Simulation summary

DFT-r2SCAN run on Y at the Σ17 (530)[001] symmetric tilt grain boundary in bcc Mo, substituting for Mo 3.0 Å from the boundary plane, one solute atom per 0.87 nm² (remark: this method missed its lab check) finished: impurity segregation energy with respect to the substitutional position in bulk Mo (negative = attractive) = -0.77 eV